1. SiO2/4H-SiC(1-100) interface, Si atom (bonded to 1 F at 1.59 Å and 3 C at 1.84 to 1.89 Å; bonded to the added F; 0.4 Å into the 4H-SiC from the interface) at a Si dangling bond (backed by three C) with added F (charge 0; 0.3 Å into the amorphous SiO2 from the interface) in a stack: HSE06 hybrid DFT (remark: one small model of the interface) intrinsic-atomic-orbital (IAO) charge of Si (ground state) 1.35 e
2. aqueous cleavage of the Si-N bond of Si(OH)3-NHSiH3 (a cluster model of silicon nitride) by H2O2 (keeping its O-O bond), 3 further explicit waters, etchant at 1 mol/L, an alternative to the lowest path found, associative path: PBE0-D3(BJ)/SMD//B3LYP-D4 (remark: this method missed its lab check; ωB97M-V's Si-N barriers are far below those from measured etch rates) Gibbs energy barrier at 25 °C (largest rise from the reactants or any minimum reached first) 93.2 kJ/mol